First-principles data

Compound  Symmetry  System  Theory  Remark  E_form [eV/atom]  experimental value
La5Ag4Cu intermetallic  P4/mmm  -  DFT-PBEsol  -  -0.20  -
Hf4Ru5Sn intermetallic  P4/mmm  -  r2SCAN+SOC  doubtful: it includes the strain energy of another functional's geometry  -0.74  -
Mg4Hf4Cu3AgZn4  P-43m  -  DFT-PBEsol  -  -0.15  -
Sn3Se2S4  -  sheet  MACE-MPA-0 (machine-learned potential)  -  -0.38  -
Nb4W3C3N4  P3m1  -  hybrid DFT (HSE06)  -  -0.68  -
MgFe4Sn6 intermetallic  I-42m  -  hybrid DFT (HSE06)  doubtful: it includes the strain energy of another functional's geometry  0.12  -
titanium selenide Ti3Se  Cmcm  -  DFT (LDA)  doubtful: it includes the strain energy of another functional's geometry  -0.71  -
Ti4AgAl5 intermetallic  P4/mmm  -  hybrid DFT (HSE06)  doubtful: it includes the strain energy of another functional's geometry  -0.39  -
NiAu2 intermetallic  I4/mmm  -  DFT (r2SCAN)  doubtful: it includes the strain energy of another functional's geometry  0.08  -
Li2CaI4  C2/m  -  DFT (LDA)  doubtful: it includes the strain energy of another functional's geometry  -1.66  -
RbFeO6I  P312  -  DFT-PBEsol  -  -1.05  -
Zr8Pt2InGa5 intermetallic  I4/mmm  -  hybrid DFT (HSE06)  -  -0.67  -
ordered WTe2.5Se0.5  P1  -  rVV10  -  0.09  -
calcium aluminum telluride CaAl2Te4  P4/nbm  -  PET-OMat-S (machine-learned potential)  -  -0.78  -
TiMnFeCo  F-43m  -  TM  doubtful: it includes the strain energy of another functional's geometry  -0.22  -
IrNiCuAlGa2  I4mm  -  DFT (r2SCAN)  -  -0.40  -
PdCoNiRhO6  R3  -  DFT-PBEsol  doubtful: two programs disagree under PBEsol  -0.81  -
Al2Si2O7  P21/c  -  MS0  doubtful: it includes the strain energy of another functional's geometry  -3.06  Al2Si2O7 (metakaolinite): formation enthalpy -792.7 kcal/mol (298 K)
PbSi4O9  P-6c2  -  DFT (r2SCAN)  -  -2.78  -
CaZn2Bi2 intermetallic  P-3m1  -  SevenNet-l3i5 (machine-learned potential)  -  -0.27  -
TaW2Mo  Fm-3m  -  DFT (r2SCAN)  -  -0.07  -
Al3GaN3P  Pm  -  DFT-PBEsol  -  -0.88  -
ordered Hf0.5Zr2.5C2  C2/m  -  vdW-DF3-opt2  doubtful: it includes the strain energy of another functional's geometry  -0.81  -
Sc2ZrNiCu2Ga3  Amm2  -  DFT (LDA)  doubtful: it includes the strain energy of another functional's geometry  -0.58  -